First-principles data

Calculations on gaseous ZnH(SiMe3) (name: hydrido(trimethylsilyl)zinc) with binary-encounter-Bethe (BEB) theory on G0W0 levels//ωB97X-D3(BJ) (remark: not checked against measurements) yield a total electron-impact ionization cross section at 70 eV of 17.1 Å², a total electron-impact ionization cross section at 100 eV of 16.4 Å², a total electron-impact ionization cross section at 200 eV of 13.1 Å², a total electron-impact ionization cross section at 500 eV of 7.87 Å² and a total electron-impact ionization cross section at 1000 eV of 4.87 Å². Calculations on gaseous IrH(PF3)2 (name: hydridobis(trifluorophosphine)iridium) with binary-encounter-Bethe (BEB) theory on G0W0 levels//ωB97X-D3(BJ) (remark: not checked against measurements) yield a total electron-impact ionization cross section at 70 eV of 18.8 Å², a total electron-impact ionization cross section at 100 eV of 19.3 Å², a total electron-impact ionization cross section at 200 eV of 16.7 Å², a total electron-impact ionization cross section at 500 eV of 10.6 Å² and a total electron-impact ionization cross section at 1000 eV of 6.61 Å². Calculations on gaseous Hf(SiMe3)Cl3 (name: trichloro(trimethylsilyl)hafnium) with binary-encounter-Bethe (BEB) theory on G0W0 levels//ωB97X-D3(BJ) (remark: not checked against measurements) yield a total electron-impact ionization cross section at 70 eV of 27.8 Å², a total electron-impact ionization cross section at 100 eV of 26.5 Å², a total electron-impact ionization cross section at 200 eV of 20.4 Å², a total electron-impact ionization cross section at 500 eV of 11.6 Å² and a total electron-impact ionization cross section at 1000 eV of 6.97 Å². With binary-encounter-Bethe (BEB) theory on G0W0 levels//ωB97X-D3(BJ), we obtain for gaseous Al(NEt2) (name: (diethylamido)aluminium) (remark: not checked against measurements) a total electron-impact ionization cross section at 70 eV of 18.1 Å², a total electron-impact ionization cross section at 100 eV of 17.2 Å², a total electron-impact ionization cross section at 200 eV of 13.2 Å², a total electron-impact ionization cross section at 500 eV of 7.59 Å² and a total electron-impact ionization cross section at 1000 eV of 4.56 Å². With binary-encounter-Bethe (BEB) theory on G0W0 levels//ωB97X-D3(BJ), we obtain for gaseous NbS2 (name: niobium disulfide) (remark: not checked against measurements) a total electron-impact ionization cross section at 70 eV of 14.5 Å², a total electron-impact ionization cross section at 100 eV of 13.4 Å², a total electron-impact ionization cross section at 200 eV of 9.94 Å², a total electron-impact ionization cross section at 500 eV of 5.55 Å² and a total electron-impact ionization cross section at 1000 eV of 3.30 Å². Calculations on gaseous SiCl2(C2H4) (name: dichloro(ethylene)silicon) with binary-encounter-Bethe (BEB) theory on G0W0 levels//ωB97X-D3(BJ) (remark: not checked against measurements) yield a total electron-impact ionization cross section at 70 eV of 15.3 Å², a total electron-impact ionization cross section at 100 eV of 14.6 Å², a total electron-impact ionization cross section at 200 eV of 11.2 Å², a total electron-impact ionization cross section at 500 eV of 6.42 Å² and a total electron-impact ionization cross section at 1000 eV of 3.84 Å². Calculations on gaseous PbMe2 (name: dimethyllead) with binary-encounter-Bethe (BEB) theory on G0W0 levels//ωB97X-D3(BJ) (remark: not checked against measurements; too low, as an outer core shell is left out) yield a total electron-impact ionization cross section at 70 eV of 11.7 Å², a total electron-impact ionization cross section at 100 eV of 10.9 Å², a total electron-impact ionization cross section at 200 eV of 8.09 Å², a total electron-impact ionization cross section at 500 eV of 4.52 Å² and a total electron-impact ionization cross section at 1000 eV of 2.69 Å². Calculations on gaseous Zr(GeH3)Cl3 (name: trichloro(germyl)zirconium) with binary-encounter-Bethe (BEB) theory on G0W0 levels//ωB97X-D3(BJ) (remark: not checked against measurements) yield a total electron-impact ionization cross section at 70 eV of 19.3 Å², a total electron-impact ionization cross section at 100 eV of 18.2 Å², a total electron-impact ionization cross section at 200 eV of 13.9 Å², a total electron-impact ionization cross section at 500 eV of 7.86 Å² and a total electron-impact ionization cross section at 1000 eV of 4.70 Å².